With DFT-PBE, we obtain for FeS (I-4m2) a magnetic moment per atom of 0.00 μ_B/atom.
As measured, Ni3Fe (Pm-3m) has a saturation moment per atom of 1.2 μB (Cu3Au type, ordered, approximate). With SCAN, we obtain for L12 Ni3Fe (Pm-3m) a magnetic moment per atom of 1.32 μ_B/atom.
Calculations on CuCoFeF6 (P321) with PBE+U yield a magnetic moment per atom of 0.22 μ_B/atom.
Calculations on TiZn2 (P63/mmc) (using the TiMn2 cell parameters) with DFT (r2SCAN) (remark: doubtful) yield a magnetic moment per atom of 0.44 μ_B/atom.